First-principles data

crystal & symmetry & case & functional & remark & energy of substitution [eV] \\
\hline
Cu2HgSiSe2Te2 & C2 & I substituting for Se, 1 in 8 & r2SCAN+SOC & doubtful: it includes the strain energy of another functional's geometry & 1.18 \\
Ga$_{2}$S$_{2}$Te & I4$_{1}$md & point defect Na$_\text{Ga}$, 1 of 16 replaced & r2SCAN+D3(BJ)-ATM & doubtful: it includes the strain energy of another functional's geometry & 1.03 \\
SnGe11 & Cm & Sb substituting for Sn, 1 in 4 & optB88-vdW & doubtful: it includes the strain energy of another functional's geometry & 0.35 \\
YSc$_{2}$Al & P4/mmm & point defect La$_\text{Y}$, 1 of 8 replaced & r2SCAN & - & 0.24 \\
ScPtGe & Pnma & point defect Pd$_\text{Pt}$, 1 of 8 replaced & HSE06 & - & 0.52 \\
In$_{3}$Al$_{3}$N$_{2}$As$_{4}$ & P3m1 & point defect S$_\text{As}$ (site 3 of 4), 1 of 12 replaced & PBEsol & - & -0.93 \\
Zr$_{5}$Ru & C2/m & point defect Hf$_\text{Zr}$ (13-fold site), 1 of 30 replaced & PET-MAD-S 1.6 (machine-learned potential) & - & -0.03 \\
MgSc4PdCu2 & R-3m & In substituting for Pd, 1 in 4 & r2SCAN & - & 1.06 \\
Ba$_{5}$Ag$_{3}$ & P6$_{3}$/mcm & point defect La$_\text{Ba}$ (14-fold site), 1 of 20 replaced & PET-OMAD-S (machine-learned potential) & - & 0.09 \\
L10 CoPt & - & point defect Sn$_\text{Pt}$, 1 of 16 replaced & r2SCAN & - & 0.53 \\
NbB2 & P-3m1 & W substituting for Nb, 1 in 18 & PET-MAD-S 1.6 (machine-learned potential) & - & 2.02 \\
In$_{2}$Ga$_{2}$P$_{3}$As & Cm & point defect Pb$_\text{In}$ (next to 4 P), 1 of 8 replaced & SevenNet-l3i5 (machine-learned potential) & - & 0.96 \\
Y$_{6}$ScInN$_{8}$ & P2/m & point defect O$_\text{N}$ (site 3 of 4), 1 of 16 replaced & r2SCAN & - & -2.97 \\
YAuO & P4/nmm & Zr substituting for Y, 1 in 8 & N12 & - & 0.67 \\
Nb$_{4}$Cu$_{3}$ & Cmmm & point defect Ta$_\text{Nb}$ (15-fold site), 1 of 16 replaced & optPBE-vdW & doubtful: it includes the strain energy of another functional's geometry & -0.02 \\
CrSeI & P2$_{1}$/m & point defect S$_\text{Se}$, 1 of 8 replaced & LAK & doubtful: it includes the strain energy of another functional's geometry & -0.35 \\
SiC & P3m1 & N substituting for C (site 5 of 5), 1 in 20 & LDA & doubtful: it includes the strain energy of another functional's geometry & -0.83 \\
SnPtS$_{3}$Te & Cm & point defect P$_\text{Te}$ (site 1 of 2), 1 of 4 replaced & HSE06+D3(BJ) & doubtful: it includes the strain energy of another functional's geometry & 0.92 \\
Cd3Zn5Se4Te4 & R3m & As substituting for Se (site 4 of 4), 1 in 12 & r2SCAN+D3(BJ) & doubtful: it includes the strain energy of another functional's geometry & 1.79 \\
Co8PdS8 & I4/mmm & Sn substituting for Co, 1 in 16 & BEEF-vdW & doubtful: it includes the strain energy of another functional's geometry & 2.83 \\
SrPd$_{6}$Sb$_{4}$ & P$\bar{6}$m2 & point defect Y$_\text{Sr}$, 1 of 6 replaced & r2SCAN & doubtful: it includes the strain energy of another functional's geometry & -0.05 \\
SrCu$_{2}$O$_{3}$ & Cmmm & point defect Ca$_\text{Cu}$, 1 of 12 replaced & r2SCAN+rVV10 & - & -3.80 \\
Ga$_{6}$Al$_{2}$As$_{7}$Sb & Pmm2 & point defect Se$_\text{As}$ (site 3 of 4), 1 of 14 replaced & r2SCAN & - & 0.67 \\
zinc-blende mercury selenide & - & point defect Cu$_\text{Hg}$, 1 of 16 replaced & HSE06 & doubtful: it includes the strain energy of another functional's geometry & 0.74 \\